| compound | system | method | remark | energy of the molecule beside the bond before it reacts (relative to the free gas and the empty glass) [eV] |
|---|---|---|---|---|
| OSG network (SiCOH) of composition Si32C16O48H32 whose bridging units are 25% CH2 | reaction Si-C + HCl → Si-Cl + H-C of one molecule with one Si-C bond, 1.87 Å bond selected for a low-energy activated complex, first shell of 2 O and 2 C for the attacked Si, 2 H and 2 Si for the leaving C, Si–C–neighbor angles 109°, 110°, 111° | PBE0-D3(BJ) on r²SCAN+rVV10 geometries | not checked against measurements; the glass is a bond-switching model | -0.51 |